Calculations on trigonal Sn₂GeSeTe₂ (P3̄m1) (shear strain of +2.4% between the [0001] and [11̄00] directions) with optB88-vdW yield an elastic strain energy of 2.426 meV/atom and a shearing stress (τ) of 1.067 GPa.
Calculations on tetragonal B₂AsSb (P4̄m2) ((001) in-plane biaxial strain of +2%, no out-of-plane cell relaxation) with LDA yield a calculated bandgap energy of 0.69 eV.
With rVV10, we obtain for a two-dimensional (2D) nanosheet of hafnium zirconium selenide (HfZrSe₄) (+3% uniaxial strain along the shortest lattice vector) an E_vac − E_CBM of 5.11 eV.
With GW (G₀W₀@LDA), we obtain for monoclinic tin lead bromide (SnPbBr₄) (P2/m) (shear strain of +5.4% between the [010] and [001] directions) a calculated minimum direct energy gap of 3.228 eV.
With HSE06@PBE, we obtain for tetragonal sodium indium telluride (NaInTe₂) (I4/mcm) a calculated minimum direct energy gap of 1.492 eV.
With PBE, we obtain for cubic rubidium triiodoplumbate (Pm3̄m) (same cell size and shape as CsPbI₃) a CBM effective mass of 0.18 mₑ.
Calculations on SnCsBrI₂ perovskite (P4/mmm) ((001) in-plane biaxial strain of +1.5%, no out-of-plane cell relaxation) with PBEsol (remark: doubtful: the gap is so narrow that the bands may be inverted) yield a CBM effective mass of 0.06 mₑ.
Calculations on Ge3SiO8 (P2/m) (-1% biaxial strain in the (100) plane) with rigid-ion Morse (force field) yield an elastic strain energy of 3.197 meV/atom and a half-trace of the in-plane stress tensor (compression negative) of -5.662 GPa.